DFT results

Compound & Case & Method & Remark & Intrinsic coercive field from the maximum slope of the switching path, forward [MV/cm] & Intrinsic switching field from the maximum slope of the energy path, backward [MV/cm] \\
\hline
Ge,Ce-codoped polar orthorhombic ZrO₂ (Pca2₁) with 3.12% Ge and 3.12% Ce on the cation sites & fully relaxed, one Zr₃₀GeCeO₆₄ SQS, uniform switching through the tetragonal P4_2/nmc structure & r2SCAN+rVV10 & this method missed its lab check; real films switch at far lower fields & 7.2 & 7.6 \\
titanium-doped HfO₂ in the polar Pca2_1 phase, Ti on 12.5% of cation sites & Hf₂₈Ti₄O₆₄ SQS (one configuration), (111) film strained biaxially by 0%, collective polarization reversal, anions crossing the cation planes, Pbcm-mediated & GGA-PBEsol & the same calculation in r2SCAN+rVV10 missed its lab check; real films switch at far lower fields & 16.0 & 16.3 \\
N-doped Pca2₁ Hf₀.₅Zr₀.₅O₂ with N substituting on 3.12% of the anion sublattice and compensating O vacancies on 1.56% of O sites & (111) film with ε_xx = ε_yy = +2% in the film plane, one Hf₁₆Zr₁₆O₆₁N₂ SQS supercell, homogeneous reversal, former spacer layers carrying the polarization afterwards and former polar layers acting as spacers & LDA & the same calculation in r2SCAN+rVV10 missed its lab check; real films switch at far lower fields & 9.3 & 5.2 \\
Ca,W-codoped polar orthorhombic HfO₂ (Pca2₁) with 6.25% Ca and 6.25% W on the cation sites & 0 GPa, one Hf₂₈Ca₂W₂O₆₄ quasirandom supercell, spatially uniform +P to −P switching, cross-plane oxygen motion through Pbcm & GGA-PBEsol & the same calculation in r2SCAN+rVV10 missed its lab check; real films switch at far lower fields & 18.4 & 18.4 \\
wurtzite AlN alloyed with Ca and Zr at 8.33% and 8.33% of the cation sites, respectively & -2% biaxially strained (0001) film, disorder represented by a single Al₄₀Ca₄Zr₄N₄₈ SQS, concerted polarization flip through the flat-layered hexagonal structure & r2SCAN+rVV10 & this method missed its lab check; real films switch at far lower fields & 40.9 & 39.1 \\
polar orthorhombic (Pca21) ZrO2 with N on 3.12% of the anion sites and compensating vacancies on 1.56% of the O sites & (111) film at 0% biaxial strain, Zr32O61N2 cell, uniform polarization reversal through the tetragonal structure & GGA-PBEsol & the same calculation in r2SCAN+rVV10 missed its lab check; real films switch at far lower fields & 9.3 & 6.6 \\
tin-doped HfO₂ in the polar Pca2_1 phase, Sn on 6.25% of cation sites & (001) film with ε_xx = ε_yy = +2% in the film plane, one Hf₃₀Sn₂O₆₄ SQS supercell, homogeneous reversal, former spacer layers carrying the polarization afterwards and former polar layers acting as spacers & LDA & the same calculation in r2SCAN+rVV10 missed its lab check; real films switch at far lower fields & 39.3 & 32.3 \\
polar orthorhombic HfO₂ (S.G. 29, Pca21), 3.12% O site vacancies, uncompensated & Hf₃₂O₆₂ supercell of a (001) film at -2% biaxial strain, uniform switching path through Pbcm with oxygen crossing the cation planes & r2SCAN+rVV10 & this method missed its lab check; real films switch at far lower fields & 20.1 & 20.1 \\
polar orthorhombic Hf₀.₅Zr₀.₅O₂ (S.G. 29, Pca21), 3.12% O site vacancies, uncompensated & (111) film with ε_xx = ε_yy = 0% in the film plane, one Hf₁₆Zr₁₆O₆₂ SQS supercell, homogeneous reversal, former spacer layers carrying the polarization afterwards and former polar layers acting as spacers & r2SCAN+rVV10 & this method missed its lab check; real films switch at far lower fields & 15.4 & 11.2 \\
Pca2₁ ZrO₂ with 3.12% Zn on cation sites, compensated by vacancies on 1.56% of O sites & Zr₃₁ZnO₆₃ SQS (one configuration), (111) film strained biaxially by +2%, collective polarization reversal, anions crossing the cation planes, Pbcm-mediated & r²SCAN & the same calculation in r2SCAN+rVV10 missed its lab check; real films switch at far lower fields & 15.0 & 14.3 \\
polar orthorhombic (Pca21) HfO2 with Sc on 6.25% of the cation sites and compensating vacancies on 1.56% of the O sites & (001) film at 0% biaxial strain, one quasi-random Hf30Sc2O63 cell, uniform polarization reversal through the tetragonal structure & r2SCAN+rVV10 & this method missed its lab check; real films switch at far lower fields & 15.9 & 15.2 \\
w-GaN:In with In at 8.33% of cation sites & +2% biaxially strained (0001) film, disorder represented by a single Ga₄₄In₄N₄₈ SQS, concerted polarization flip through the flat-layered hexagonal structure & GGA-PBEsol & the same calculation in r2SCAN+rVV10 missed its lab check; real films switch at far lower fields & 36.0 & 36.0 \\
wurtzite AlN alloyed with Be and Si at 25% and 25% of the cation sites, respectively & no applied stress, one quasirandom Al₂₄Be₁₂Si₁₂N₄₈ supercell, single-domain homogeneous reversal by way of the h-BN-type structure & GGA-PBEsol & the same calculation in r2SCAN+rVV10 missed its lab check; real films switch at far lower fields & 36.0 & 35.7 \\
polar o-ZrO₂ co-doped with cation-site Sc (3.12%) and anion-site H (1.56%) & 0 GPa, one Zr₃₁ScO₆₃H quasirandom supercell, spatially uniform +P to −P switching, cross-plane oxygen motion through Pbcm & LDA & the same calculation in r2SCAN+rVV10 missed its lab check; real films switch at far lower fields & 14.1 & 14.1 \\
Pca2₁ Hf₀.₇₅Zr₀.₂₅O₂ with 6.25% La on cation sites, compensated by vacancies on 1.56% of O sites & 0 GPa, one Hf₂₃Zr₇La₂O₆₃ quasirandom supercell, spatially uniform +P to −P switching, cross-plane oxygen motion through Pbcm & r2SCAN+rVV10 & this method missed its lab check; real films switch at far lower fields & 17.2 & 16.5 \\